Relaxed structures from a DFT study of rock-salt MgO with 2 Be for Mg in 16 formula units; one quasi-random cell, (001) film at -2% biaxial strain

They can include metastable forms, forms that only their symmetry keeps from distorting, and reference structures, such as a clean host or a free molecule. Many lattices were held, and may come from another functional. Learned potentials proposed many of the starting structures, and made any amorphous part.

A crystal, started in the rock salt structure (2 Be, 14 Mg and 16 O atoms), loosely relaxed in PBEsol while clamped as a (001) film:
32
Lattice="4.1435 4.0813 4.2235 4.0819 4.1156 -4.2596 -4.1483 4.1204 -4.2644" pbc="T T T"
Mg -0.159 6.218 -6.392
O 1.954 6.329 -6.353
Be 2.221 7.937 -6.051
O 1.966 8.19 -4.435
O -2.125 4.246 -4.289
O 4.003 6.165 -4.255
O 4.028 10.295 -4.306
Mg 4.051 4.156 -4.204
O -0.251 6.134 -4.218
Mg 1.956 6.142 -4.228
Mg 4.093 8.185 -4.238
Be -1.879 5.779 -3.834
Mg 4.068 6.119 -2.186
O 1.955 6.185 -2.165
O 4.047 8.229 -2.168
Mg 1.984 8.264 -2.15
Mg -0.008 2.036 -2.081
O -0.215 4.087 -2.101
Mg 1.975 4.074 -2.079
O 4.008 4.103 -2.126
Mg -0.072 6.172 -2.102
Mg 4.001 4.1 -0.058
Mg 6.111 6.147 -0.085
O 4.052 6.165 -0.06
Mg 4.059 8.169 -0.053
O 6.084 8.215 -0.077
O 1.992 4.203 -0.007
Mg 2.002 6.227 -0.013
O 6.116 6.144 1.944
O 2.039 2.02 1.999
Mg 2.023 4.109 2.049
O 4.073 4.101 2.083

A crystal, started in the rock salt structure (2 Be, 14 Mg and 16 O atoms), relaxed in PBEsol while clamped as a (001) film:
32
Lattice="4.1144 4.083 4.2227 4.1109 4.1139 -4.2589 -4.1192 4.1187 -4.2637" pbc="T T T"
O 0.22 8.161 -6.351
Be 1.863 7.901 -6.045
O 2.097 8.147 -4.425
Mg -3.993 4.122 -4.253
O -1.946 4.202 -4.274
Mg 2.146 10.225 -4.341
O -0.076 6.097 -4.209
Mg 2.148 6.102 -4.219
Mg 0.014 8.182 -4.228
Be -1.696 5.73 -3.818
O -1.945 6.094 -2.254
O 2.155 10.223 -2.311
O 2.16 6.148 -2.154
Mg 4.237 6.121 -2.178
O 0.091 8.191 -2.157
O 4.213 8.179 -2.167
Mg 4.133 10.196 -2.162
Mg 0.14 2.06 -2.069
O -2.006 2.174 -2.082
Mg 2.163 4.033 -2.066
O 0.128 4.07 -2.12
Mg 0.106 6.092 -2.091
Mg 2.152 8.224 -2.137
O 6.271 8.175 -0.07
O 0.073 2.009 0.017
Mg 0.145 4.03 -0.047
O 2.157 4.167 0.006
O 0.098 6.143 -0.036
O 4.204 6.124 -0.049
Mg 2.156 6.189 -0.001
Mg 4.225 8.129 0.016
Mg 2.15 4.068 2.06
